When CuAuO₂ [C2/m] is calculated with r2SCAN (remark: the magnetic order is undecided), the largest local moment is 0.19 μ_B, the J_s is 0.07 T, the absolute spin polarisation at the Fermi level is 74 % and the min(E_non-FM) − E_FM is 0.0 meV per magnetic atom. We ran r2SCAN+U on KLaFeO₄ [P4/nmm] and found that its largest local moment is 3.08 μ_B, its J_s is 0.00 T and its min(E_non-FM) − E_FM is -6.7 meV per magnetic atom. When BaSr₂Ta₂O₈ [R-3m] is calculated with HSE06, the volume is 16.3 Å^3/atom. When KMo₂O₆ [P4/m] is calculated with r2SCAN+U (remark: the magnetic order is undecided), the total magnetic moment per atom is 0.04 μ_B/atom. We ran PBE on K₂S₂O₇ [P1] and found that its decomposition energy ΔE_d (compound minus competing phases) is 9 meV per atom. When YbBi₂Te₄ [I4₁/amd] is calculated with r2SCAN, the largest local moment is 0.09 μ_B, the J_s is 0.00 T, the absolute spin polarisation at the Fermi level is 74 % and the min(E_non-FM) − E_FM is 1 meV per magnetic atom. When CaCrF₄ [Fddd] is calculated with r2SCAN+U, the computed min. direct gap is 2.91 eV. We ran HSE06 with spin-orbit coupling on Tl₂BaSnTe₄ [I-42m] and found that its energy gap E_g from HSE06 with spin-orbit interaction is 0.69 eV and its E_inv (HSE06, negative for inverted bands) is 1.18 eV. When chalcopyrite CuAlS2 [I-42d] is calculated with r2SCAN, the high-frequency dielectric constant ε_∞ (r2SCAN) is 5.92. We ran r2SCAN on Fe₄Pt [I4/m] and found that its crystal density is 11.01 g/cm3, its cohesive energy per atom is 5.04 eV per atom and its electronic DOS g(E_F) is 0.53 per eV per atom. When Ba₂ZnP₂ [Ibam] is calculated with rev-vdW-DF2, the crystal density is 4.74 g/cm3 and the decomposition energy ΔE_d (compound minus competing phases) is -41 meV per atom. When Pd₃Ge [I4/mcm] is calculated with r2SCAN, the total magnetic moment per atom is 0.00 μ_B/atom. When Ca₂In₂Te₃ [R-3m] is calculated with HSE06, the computed bandgap is 0.75 eV. We ran HSE06 on LiBaP [P-6m2] and found that its computed bandgap is 1.37 eV. When SrAu₂F₈ [I422] is calculated with r2SCAN, the crystal density is 5.78 g/cm3, the decomposition energy ΔE_d (compound minus competing phases) is 7 meV per atom and the cohesive energy per atom is 3.50 eV per atom. When PbTi₂O₅ [Ima2] is calculated with r2SCAN, the volume is 12.9 Å^3/atom.